Relaxed structures from a DFT study of a Ga vacancy near the interface of HfO2 on GaN(0001)

They can include metastable forms and reference structures, such as a clean host or a free molecule. Learned potentials proposed many of the starting structures, and made any amorphous part.

A periodic cell (Ga74H4Hf36N75O73, charge +1), relaxed in r2SCAN:
262
Lattice="11.4785 0 0 -0.4415 11.47 0 0.3635 -0.1144 23.3649" pbc="T T T"
N 6.762 0.446 0.062
N 8.964 2.653 0.107
N 5.799 3.428 0.075
N 2.602 4.041 0.063
N 10.988 4.794 0.149
N 4.913 6.424 0.127
N 1.859 7.055 0.149
N 10.273 7.91 0.084
N 1.03 10.284 0.056
N 7.027 8.662 0.202
N 4.19 9.376 0.186
N 3.732 1.002 0.334
N 8.028 5.671 0.287
N 9.339 10.96 0.287
N 0.564 1.709 0.614
Ga 4.407 4.62 0.736
Ga 0.578 8.448 0.695
Ga 8.837 9.106 0.711
Ga 8.512 0.889 0.795
Ga 7.557 3.83 0.805
Ga 1.28 5.29 0.81
Ga 9.846 6.161 0.838
Ga 5.865 10.106 0.835
Ga 2.834 10.631 0.761
Ga 5.446 1.664 0.865
Ga 2.384 2.281 0.854
Ga 10.685 3.048 0.87
Ga 3.58 7.644 0.897
Ga -0.335 11.354 0.923
Ga 6.652 6.893 0.957
N 4.476 4.604 2.718
N 0.537 8.42 2.697
N 8.91 9.184 2.725
N 2.753 10.688 2.731
N 8.519 0.804 2.768
N 5.434 1.57 2.783
Ga 0.592 1.766 2.833
N 2.396 2.31 2.808
N 7.618 3.841 2.782
N 1.377 5.343 2.757
N 9.799 6.144 2.796
N 3.605 7.648 2.817
N 5.855 10.012 2.79
N 10.692 3.075 2.87
N 6.691 6.891 2.859
N -0.346 11.392 2.868
Ga 6.747 0.307 3.437
Ga 5.822 3.359 3.395
Ga 11.119 4.864 3.445
Ga 8.043 5.623 3.441
Ga 4.91 6.354 3.439
Ga 1.824 7.129 3.393
Ga 10.247 7.938 3.381
Ga 7.156 8.702 3.41
Ga 4.083 9.449 3.404
Ga 1.027 10.157 3.413
Ga 9.348 10.952 3.428
Ga 3.66 0.999 3.465
Ga 8.942 2.566 3.464
Ga 2.725 4.088 3.467
N 3.734 0.892 5.323
N 5.856 3.32 5.35
N 2.715 4.197 5.341
N 6.795 0.266 5.381
N 9.039 2.557 5.442
N 11.11 4.896 5.405
N 8.034 5.619 5.396
N 4.944 6.359 5.383
N 1.82 7.171 5.357
N 10.229 7.933 5.361
N 7.171 8.685 5.371
N 4.091 9.379 5.355
N 0.997 10.175 5.373
N 9.432 11.007 5.4
Ga 5.371 1.515 5.934
Ga 7.599 3.83 6.006
Ga 4.455 4.546 5.958
Ga 1.42 5.371 5.992
Ga 9.775 6.169 6.031
Ga 6.687 6.897 6.006
Ga 3.604 7.625 5.983
Ga 0.51 8.395 6.023
Ga 8.912 9.19 6.033
Ga 5.828 9.953 5.985
Ga 2.785 10.697 5.957
Ga 8.518 0.774 6.053
Ga -0.282 11.344 6.112
Ga 10.708 3.232 6.201
N 1.309 2.112 6.605
N 2.039 2.256 7.665
N 5.333 1.503 7.895
N 4.423 4.552 7.918
N 5.776 9.919 7.942
N 2.671 10.637 7.92
N 11.473 -0.038 8.021
N 8.435 0.738 8.005
N 7.536 3.814 7.956
N 1.306 5.373 7.974
N 9.732 6.124 7.997
N 6.639 6.878 7.974
N 3.549 7.623 7.955
N 0.445 8.395 7.985
N 8.853 9.162 7.992
N 10.577 3.09 8.122
Ga 3.558 0.957 8.408
Ga 5.75 3.28 8.514
Ga 2.639 4.099 8.471
Ga 6.641 0.219 8.582
Ga 8.787 2.521 8.643
Ga 7.958 5.606 8.601
Ga 4.863 6.346 8.579
Ga 1.791 7.143 8.608
Ga 7.08 8.664 8.641
Ga 4.023 9.401 8.583
Ga 0.925 10.162 8.602
Ga 0.277 1.704 8.729
Ga 11.05 4.908 8.706
Ga 10.157 7.898 8.669
Ga 9.268 10.906 8.695
N 3.556 1.024 10.354
N 5.77 3.262 10.436
N 2.705 4.017 10.416
N 6.648 0.202 10.528
N 7.934 5.582 10.55
N 4.832 6.354 10.547
N 3.991 9.424 10.543
N 0.887 10.193 10.522
N 0.502 1.763 10.617
N 8.836 2.482 10.604
N 1.76 7.119 10.591
N 10.139 7.885 10.627
N 7.071 8.683 10.597
N 9.322 10.935 10.648
N 11.061 4.871 10.694
Ga 5.323 1.499 11.087
Ga 2.331 2.269 11.12
Ga 10.606 3.055 11.127
Ga 7.484 3.785 11.084
Ga 4.476 4.527 11.09
Ga 1.44 5.276 11.126
Ga 6.618 6.894 11.137
Ga 0.427 8.438 11.14
Ga 2.669 10.732 11.056
Ga 8.373 0.666 11.213
Ga 3.53 7.661 11.185
Ga 11.527 -0.052 11.307
Ga 9.646 6.13 11.327
Ga 5.724 9.947 11.286
Ga 8.823 9.151 11.381
O 2.473 11.038 12.838
O 5.276 1.311 12.881
O 7.48 3.649 12.948
O 4.796 4.238 12.911
O 2.063 5.243 12.914
H 8.814 9.229 12.929
O 2.464 2.395 12.998
O 10.571 2.781 12.958
O 6.389 6.901 12.979
O 0.598 8.609 13.005
O 8.258 0.589 13.13
O 9.195 6.206 13.095
O 3.368 7.854 13.068
O 5.6 9.924 13.147
O 0.301 0.056 13.156
Hf 8.786 2.448 13.929
Hf 1.521 7.016 13.871
Hf 0.682 1.908 14.005
Hf 3.92 0.813 14.147
Hf 6.443 5.115 14.086
Hf 5.127 8.047 14.163
Hf 3.349 4.322 14.307
Hf 1.244 10.168 14.334
O 4.701 6.016 14.614
O 11.437 5.942 14.665
Hf 6.907 11.037 14.702
Hf 9.439 6.152 15.027
O 6.848 8.961 14.95
O 1.899 0.788 15.148
O 8.955 4.075 15.077
O 3.109 10.413 15.13
O 1.488 3.377 15.208
O 10.471 1.813 15.387
O 3.986 2.532 15.424
O 2.413 5.87 15.395
O 5.569 0.398 15.516
O 1.482 8.245 15.455
O 7.784 1.667 15.568
O 7.445 6.323 15.587
O 6.071 4.072 15.767
O -0.108 10.138 15.815
O 8.595 10.671 15.877
O 4.325 8.362 16.094
O 9.72 7.907 16.231
Hf 0.703 4.918 16.326
Hf 7.851 8.768 16.641
Hf 10.736 0.142 16.684
Hf 6.021 2.213 16.691
Hf 4.207 10.373 16.827
Hf 9.384 3.097 16.922
O 10.003 5.229 16.861
Hf 3.012 7.093 16.947
Hf 2.541 2.2 17.016
O 6.277 10.188 17.058
Hf 0.031 8.552 17.187
O 4.684 5.823 17.282
O 2.44 4.32 17.363
Hf 6.705 5.428 17.42
O 0.766 6.568 17.482
O 0.872 1.192 17.559
O 7.555 3.416 17.602
O 11.398 3.59 17.646
O 3.573 0.493 17.68
O 2.096 8.876 17.818
O 6.894 7.478 17.919
O 9.833 1.398 18.064
O 4.448 2.811 18.08
O 10.67 10.173 18.199
O 6.118 0.894 18.347
O 8.221 9.536 18.64
Hf 3.857 4.724 18.783
O 8.448 5.778 18.809
O 4.485 9.752 18.79
Hf 10.421 5.58 18.863
O 3.102 6.711 19.016
O 10.524 7.61 19.105
Hf 6.404 10.531 19.123
Hf 11.559 2.223 19.212
O 5.895 4.822 19.244
O 2.184 2.693 19.34
Hf 4.342 1.132 19.591
O 10.108 3.676 19.672
Hf 7.914 7.551 19.727
Hf 2.92 8.827 19.656
Hf 9.66 10.439 19.933
O 2.412 10.673 20.238
O 11.422 0.536 20.335
O 8.371 0.129 20.407
O 6.467 8.909 20.437
O 5.713 0.02 20.707
O 5.519 2.48 20.708
O 1.365 5.125 20.75
O 1.413 7.878 20.848
O 3.924 4.706 20.929
O 9.072 8.701 20.975
O 10.054 5.876 21.062
O 4.045 7.862 21.106
Hf 6.18 4.381 21.164
O 6.904 6.437 21.185
O 11.207 9.799 21.168
O 7.942 3.366 21.254
Hf 10.884 7.783 21.273
O 2.89 1.424 21.379
O 0.238 2.821 21.365
Hf 2.177 3.348 21.396
Hf 7.097 1.294 21.46
Hf 2.669 6.418 21.477
Hf 1.089 11.286 21.499
Hf 10.009 3.908 21.685
Hf 5.804 8.032 22.073
H 9.766 10.863 22.637
H 4.055 0.96 22.681
H 8.288 5.78 22.657

A periodic cell (Ga74H4Hf36N75O73, charge +2, net moment 1 μB), relaxed in r2SCAN:
262
Lattice="11.4785 0 0 -0.4415 11.47 0 0.3635 -0.1144 23.3649" pbc="T T T"
N 6.676 0.418 0.102
N 8.931 2.592 0.1
N 5.747 3.369 0.124
N 4.865 6.369 0.148
N 10.234 7.862 0.101
N 0.977 10.245 0.149
N 0.531 1.569 0.201
N 2.546 3.946 0.155
N 10.973 4.705 0.19
N 1.816 7.005 0.154
N 6.968 8.628 0.213
N 4.128 9.348 0.245
N 7.993 5.632 0.277
N 9.299 10.913 0.335
N 3.627 0.984 0.424
Ga 4.341 4.559 0.734
Ga 0.538 8.414 0.699
Ga 8.791 9.059 0.704
Ga 8.451 0.834 0.774
Ga 10.711 2.89 0.828
Ga 7.527 3.783 0.771
Ga 1.255 5.244 0.816
Ga 9.822 6.098 0.82
Ga 5.811 10.07 0.844
Ga 2.774 10.6 0.79
Ga 5.359 1.625 0.896
Ga 2.182 2.185 0.924
Ga 6.605 6.849 0.943
Ga 3.533 7.604 0.893
Ga -0.371 11.375 0.997
N 8.421 0.749 2.748
N 0.506 8.375 2.722
N 8.854 9.108 2.717
N 10.646 2.976 2.818
N 7.553 3.815 2.752
N 4.394 4.552 2.782
N 1.366 5.278 2.824
N 9.771 6.087 2.785
N 3.555 7.628 2.837
N 5.797 9.967 2.808
N 2.706 10.709 2.834
N 5.319 1.546 2.861
N 2.152 2.224 2.9
N 6.638 6.839 2.856
N 11.056 11.395 2.909
Ga 6.669 0.264 3.422
Ga 3.538 1.037 3.433
Ga 8.857 2.52 3.39
Ga 5.791 3.344 3.397
Ga 2.668 3.976 3.425
Ga 11.066 4.78 3.398
Ga 8.009 5.586 3.419
Ga 4.86 6.333 3.427
Ga 1.787 7.083 3.408
Ga 10.209 7.883 3.372
Ga 7.103 8.652 3.403
Ga 4.032 9.428 3.412
Ga 0.952 10.128 3.418
Ga 9.25 10.884 3.389
Ga 0.403 1.706 3.585
N 10.22 7.868 5.349
N 9.275 10.908 5.346
N 6.644 0.245 5.37
N 8.879 2.502 5.355
N 5.853 3.337 5.356
N 11.11 4.74 5.368
N 8.025 5.601 5.376
N 4.883 6.356 5.383
N 1.817 7.041 5.383
N 7.105 8.65 5.367
N 3.994 9.472 5.382
N 0.923 10.196 5.377
N 3.461 1.326 5.546
N 2.771 3.722 5.55
Ga 11.478 0.035 5.907
Ga 10.678 2.929 5.942
Ga 8.431 0.724 6.001
Ga 5.437 1.583 6.008
Ga 7.624 3.822 6.001
Ga 4.569 4.579 6.033
Ga 9.795 6.083 6.006
Ga 6.683 6.874 6.011
Ga 3.565 7.647 6.013
Ga 0.486 8.369 6.015
Ga 8.882 9.129 6.018
Ga 5.787 9.922 6.012
Ga 2.65 10.721 6.035
N 2.695 2.401 6.139
Ga 1.348 5.262 6.052
N 2.456 2.329 7.561
N 11.563 0.006 7.867
N 8.485 0.724 7.946
N 5.442 1.517 7.919
N 10.713 3.037 7.922
N 7.629 3.81 7.943
N 4.552 4.598 7.947
N 2.73 10.697 7.946
N 1.403 5.332 7.979
N 9.805 6.1 7.963
N 6.701 6.886 7.967
N 3.593 7.639 7.964
N 0.503 8.39 7.962
N 8.913 9.16 7.972
N 5.816 9.918 7.954
Ga 3.692 0.995 8.494
Ga 0.535 1.75 8.499
Ga 2.79 4.104 8.507
Ga 0.944 10.191 8.545
Ga 6.728 0.209 8.601
Ga 8.921 2.499 8.564
Ga 5.863 3.294 8.56
Ga 11.108 4.839 8.628
Ga 8.028 5.608 8.592
Ga 4.939 6.393 8.617
Ga 1.835 7.138 8.614
Ga 10.211 7.883 8.645
Ga 7.147 8.672 8.646
Ga 4.064 9.415 8.607
Ga 9.37 10.935 8.617
N 3.648 1.036 10.401
N 2.784 4.032 10.426
N 6.717 0.21 10.532
N 0.613 1.78 10.457
N 8.92 2.486 10.523
N 5.844 3.27 10.464
N 7.998 5.597 10.532
N 4.042 9.431 10.549
N 0.947 10.206 10.467
N 11.122 4.854 10.624
N 4.895 6.371 10.568
N 1.814 7.123 10.579
N 10.202 7.885 10.595
N 7.134 8.69 10.593
N 9.403 10.949 10.575
Ga 10.701 3.024 11.045
Ga 5.413 1.507 11.147
Ga 2.387 2.279 11.119
Ga 7.584 3.791 11.059
Ga 4.548 4.54 11.119
Ga 1.487 5.281 11.118
Ga 0.481 8.457 11.114
Ga 2.716 10.735 11.063
Ga 11.603 -0.006 11.224
Ga 8.464 0.675 11.171
Ga 6.692 6.904 11.164
Ga 3.577 7.669 11.205
Ga 9.721 6.126 11.3
Ga 8.902 9.171 11.343
Ga 5.785 9.95 11.284
O 2.51 11.05 12.836
O 5.357 1.29 12.937
O 10.614 2.772 12.883
O 7.533 3.669 12.916
O 4.812 4.221 12.932
O 2.078 5.272 12.918
H 8.892 9.278 12.89
O 2.489 2.411 12.991
O 6.422 6.895 12.994
O 0.639 8.637 12.977
O 0.349 0.107 13.082
O 8.314 0.61 13.084
O 9.265 6.247 13.065
O 3.395 7.873 13.078
O 5.644 9.932 13.133
Hf 8.834 2.463 13.907
Hf 1.531 7.046 13.887
Hf 0.7 1.941 13.993
Hf 6.458 5.092 14.092
Hf 3.933 0.825 14.164
Hf 5.143 8.035 14.192
Hf 3.357 4.351 14.332
Hf 1.241 10.204 14.322
O 4.713 6.025 14.61
Hf 6.889 11.085 14.632
O 11.443 5.982 14.676
O 8.975 4.105 15.047
Hf 9.433 6.197 15.011
O 6.822 9.007 14.977
O 1.9 0.81 15.133
O 3.099 10.438 15.139
O 1.488 3.422 15.197
O 10.471 1.844 15.356
O 3.981 2.542 15.432
O 2.421 5.917 15.418
O 5.571 0.392 15.54
O 7.759 1.706 15.509
O 1.448 8.293 15.461
O 7.435 6.312 15.57
O 6.037 4.089 15.776
O -0.137 10.186 15.788
O 8.551 10.732 15.872
O 4.296 8.369 16.113
O 9.7 7.954 16.218
Hf 0.694 4.959 16.332
Hf 10.712 0.182 16.681
Hf 6.016 2.22 16.705
Hf 7.839 8.851 16.659
Hf 4.188 10.379 16.85
Hf 9.367 3.147 16.906
O 9.972 5.28 16.859
Hf 2.537 2.217 17.024
Hf 2.984 7.121 17.008
O 6.233 10.174 17.13
Hf 0.006 8.601 17.159
O 4.649 5.85 17.313
O 2.418 4.348 17.371
Hf 6.675 5.459 17.419
O 0.848 1.231 17.538
O 0.738 6.615 17.496
O 7.541 3.448 17.587
O 11.37 3.638 17.643
O 3.552 0.514 17.692
O 2.073 8.913 17.847
O 6.905 7.501 17.901
O 9.808 1.444 18.041
O 4.428 2.832 18.086
O 10.64 10.203 18.193
O 6.114 0.928 18.363
O 8.198 9.579 18.669
Hf 3.817 4.725 18.807
O 8.403 5.782 18.838
O 4.424 9.835 18.846
Hf 10.374 5.603 18.869
O 3.068 6.722 19.08
O 10.409 7.633 19.133
Hf 11.533 2.264 19.197
Hf 6.374 10.572 19.158
O 2.166 2.71 19.346
O 5.86 4.843 19.253
Hf 4.302 1.148 19.62
O 10.046 3.697 19.655
Hf 7.911 7.589 19.711
Hf 2.846 8.937 19.709
Hf 9.638 10.481 19.955
O 11.4 0.568 20.314
O 2.323 10.732 20.339
O 8.348 0.166 20.443
O 6.433 8.921 20.44
O 5.687 0.051 20.743
O 5.515 2.506 20.705
O 1.348 5.118 20.733
O 1.336 7.906 20.843
O 3.891 4.709 20.977
O 9.026 8.748 21.009
O 10.056 5.881 21.096
O 3.982 7.937 21.14
Hf 6.137 4.409 21.155
O 6.871 6.463 21.186
O 11.678 2.855 21.302
O 7.907 3.406 21.296
Hf 10.825 7.826 21.29
O 11.152 9.865 21.26
O 2.943 1.473 21.377
Hf 2.143 3.342 21.433
Hf 2.614 6.447 21.416
Hf 7.061 1.324 21.496
Hf 1.427 -0.056 21.617
Hf 9.972 3.909 21.672
Hf 5.769 8.02 22.047
H 8.26 5.754 22.65
H 9.782 10.804 22.689
H 3.931 0.985 22.768

A periodic cell (Ga74H4Hf36N75O73, charge +2, net moment 1 μB), relaxed in r2SCAN:
262
Lattice="11.4785 0 0 -0.4415 11.47 0 0.3635 -0.1144 23.3649" pbc="T T T"
N 6.72 0.417 0.065
N 8.95 2.597 0.082
N 5.781 3.371 0.065
N 2.563 3.967 0.107
N 10.966 4.717 0.139
N 4.898 6.365 0.094
N 1.812 7.013 0.088
N 10.24 7.864 0.09
N 0.976 10.248 0.107
N 0.554 1.574 0.2
N 6.975 8.622 0.171
N 8.001 5.634 0.266
N 9.31 10.915 0.309
N 3.658 0.98 0.383
N 4.094 9.361 0.353
Ga 4.372 4.551 0.693
Ga 0.545 8.416 0.687
Ga 8.812 9.065 0.698
Ga 8.487 0.85 0.774
Ga 5.391 1.63 0.849
Ga 10.727 2.909 0.814
Ga 7.548 3.782 0.772
Ga 1.246 5.259 0.759
Ga 9.827 6.1 0.817
Ga 3.515 7.519 0.842
Ga 5.889 10.104 0.781
Ga 2.704 10.651 0.834
Ga 2.228 2.21 0.882
Ga 6.619 6.84 0.947
Ga -0.367 11.372 0.981
N 8.457 0.757 2.742
N 7.571 3.812 2.748
N 4.442 4.571 2.696
N 1.341 5.319 2.732
N 0.498 8.388 2.695
N 8.861 9.131 2.702
N 5.792 9.968 2.74
N 5.375 1.543 2.782
N 2.262 2.257 2.845
N 10.672 3.001 2.787
N 9.767 6.097 2.773
N 6.653 6.852 2.842
N 3.564 7.615 2.777
N 2.701 10.666 2.784
N -0.391 11.406 2.879
Ga 6.698 0.271 3.405
Ga 3.607 0.99 3.378
Ga 0.503 1.743 3.439
Ga 8.895 2.532 3.404
Ga 5.793 3.336 3.379
Ga 2.686 4.066 3.353
Ga 11.075 4.802 3.401
Ga 8.014 5.584 3.424
Ga 4.876 6.328 3.413
Ga 1.777 7.1 3.383
Ga 10.206 7.89 3.371
Ga 7.114 8.661 3.393
Ga 4.036 9.406 3.395
Ga 0.948 10.127 3.433
Ga 9.291 10.905 3.404
N 3.767 0.818 5.289
N 5.806 3.31 5.339
N 2.75 4.296 5.282
N 10.198 7.885 5.346
N 7.113 8.651 5.349
N 4.038 9.388 5.349
N 6.702 0.227 5.35
N 0.277 1.698 5.353
N 8.887 2.525 5.37
N 11.072 4.825 5.372
N 8 5.596 5.375
N 4.904 6.358 5.361
N 1.799 7.116 5.351
N 0.933 10.143 5.384
N 9.305 10.912 5.36
Ga 8.461 0.735 6.016
Ga 5.413 1.53 5.988
Ga 7.571 3.813 6.001
Ga 4.512 4.574 6.011
Ga 1.323 5.355 6.035
Ga 9.759 6.114 6.016
Ga 6.673 6.876 6.006
Ga 3.568 7.612 6.005
Ga 0.468 8.369 6.028
Ga 8.871 9.139 6.025
Ga 5.796 9.916 6.002
Ga 2.688 10.623 6.02
Ga 11.072 11.384 6.03
Ga 10.624 3.084 6.067
N 5.387 1.496 7.91
N 7.572 3.8 7.947
N 4.486 4.573 7.936
N 5.791 9.91 7.946
N 2.701 10.659 7.947
N 11.519 -0.031 7.964
N 8.46 0.722 7.965
N 10.65 3.056 8.018
N 1.36 5.341 7.982
N 9.765 6.102 7.978
N 6.665 6.876 7.963
N 3.566 7.62 7.96
N 0.471 8.38 7.981
N 8.878 9.15 7.979
N 2.263 2.267 8.135
Ga 3.64 0.966 8.525
Ga 6.69 0.208 8.595
Ga 0.468 1.734 8.615
Ga 8.87 2.504 8.598
Ga 5.8 3.276 8.551
Ga 2.725 4.094 8.553
Ga 7.99 5.597 8.592
Ga 4.901 6.362 8.607
Ga 1.806 7.129 8.627
Ga 7.114 8.66 8.644
Ga 4.039 9.398 8.605
Ga 0.925 10.175 8.59
Ga 11.078 4.853 8.668
Ga 10.18 7.88 8.662
Ga 9.331 10.917 8.657
N 6.691 0.203 10.532
N 3.635 1.008 10.452
N 5.806 3.258 10.466
N 2.756 4.046 10.49
N 7.969 5.588 10.537
N 0.922 10.196 10.515
N 0.546 1.762 10.581
N 8.883 2.484 10.56
N 4.871 6.358 10.566
N 1.788 7.119 10.602
N 10.174 7.881 10.617
N 7.105 8.681 10.592
N 4.021 9.416 10.552
N 9.366 10.931 10.615
N 11.097 4.859 10.666
Ga 2.359 2.269 11.132
Ga 10.659 3.033 11.095
Ga 7.541 3.785 11.065
Ga 4.523 4.533 11.137
Ga 0.454 8.447 11.143
Ga 2.697 10.715 11.088
Ga 8.432 0.67 11.18
Ga 5.392 1.496 11.162
Ga 1.46 5.284 11.163
Ga 6.661 6.896 11.152
Ga 3.558 7.658 11.203
Ga 11.564 -0.025 11.279
Ga 9.689 6.121 11.311
Ga 5.761 9.943 11.278
Ga 8.864 9.158 11.364
O 10.6 2.808 12.941
O 7.514 3.671 12.927
H 8.845 9.244 12.912
O 2.498 11.046 12.862
O 5.368 1.288 12.96
O 2.499 2.401 13.019
O 4.82 4.231 12.953
O 2.079 5.276 12.962
O 6.409 6.899 12.99
O 0.628 8.633 13.011
O 0.327 0.096 13.143
O 8.308 0.613 13.094
O 9.239 6.223 13.081
O 3.392 7.873 13.084
O 5.626 9.935 13.132
Hf 8.815 2.471 13.915
Hf 1.55 7.059 13.909
Hf 0.707 1.949 13.999
Hf 6.474 5.108 14.097
Hf 3.927 0.833 14.17
Hf 5.143 8.04 14.186
Hf 1.233 10.211 14.338
Hf 3.376 4.362 14.354
O 4.724 6.034 14.629
Hf 6.883 11.089 14.623
O 11.458 5.986 14.686
Hf 9.449 6.186 15.016
O 6.824 9.008 14.957
O 8.942 4.109 15.069
O 1.895 0.819 15.159
O 1.503 3.421 15.227
O 3.093 10.444 15.157
O 10.467 1.859 15.385
O 5.57 0.388 15.546
O 7.749 1.692 15.51
O 3.996 2.546 15.452
O 2.439 5.938 15.45
O 1.452 8.293 15.498
O 7.453 6.335 15.574
O 6.05 4.103 15.79
O -0.141 10.179 15.803
O 8.558 10.729 15.862
O 4.3 8.374 16.122
O 9.722 7.947 16.224
Hf 0.722 4.97 16.339
Hf 7.855 8.841 16.622
Hf 10.713 0.186 16.676
Hf 6.029 2.22 16.699
Hf 4.201 10.389 16.845
Hf 9.395 3.151 16.914
O 10.019 5.263 16.852
Hf 2.538 2.221 17.035
Hf 3.013 7.135 17.04
O 6.25 10.158 17.122
Hf 0.021 8.604 17.166
O 4.678 5.875 17.336
O 2.451 4.372 17.389
Hf 6.714 5.452 17.415
O 0.855 1.22 17.546
O 7.561 3.431 17.586
O 0.745 6.606 17.56
O 3.557 0.512 17.691
O 11.416 3.64 17.653
O 6.946 7.495 17.888
O 2.092 8.907 17.884
O 9.822 1.44 18.053
O 4.445 2.823 18.096
O 10.682 10.209 18.203
O 6.122 0.911 18.355
O 8.242 9.574 18.638
Hf 3.873 4.709 18.795
O 8.454 5.76 18.798
O 4.443 9.856 18.849
Hf 10.441 5.593 18.865
O 10.355 7.637 19.133
Hf 6.408 10.555 19.137
Hf 11.548 2.255 19.192
O 5.905 4.819 19.242
O 3.166 6.77 19.158
O 2.18 2.685 19.328
Hf 4.316 1.11 19.608
O 10.076 3.699 19.645
Hf 8.022 7.585 19.637
Hf 2.878 8.985 19.738
Hf 9.668 10.477 19.945
O 11.388 0.583 20.343
O 2.343 10.787 20.32
O 8.37 0.149 20.413
O 6.479 8.871 20.376
O 5.717 0.025 20.743
O 5.54 2.48 20.688
O 1.372 5.131 20.678
O 1.347 7.913 20.802
O 3.922 4.708 20.955
O 9.048 8.762 21.02
Hf 6.182 4.353 21.141
O 10.086 5.884 21.077
O 6.955 6.42 21.139
O 11.193 9.868 21.235
O 0.234 2.868 21.297
O 7.946 3.375 21.258
Hf 2.652 6.458 21.333
Hf 10.845 7.835 21.293
O 4 8.075 21.294
O 2.964 1.49 21.38
Hf 2.177 3.356 21.4
Hf 7.099 1.306 21.464
Hf 1.43 -0.023 21.615
Hf 10.004 3.912 21.665
Hf 5.907 7.912 21.97
H 8.274 5.748 22.637
H 3.95 0.962 22.726
H 9.78 10.809 22.662
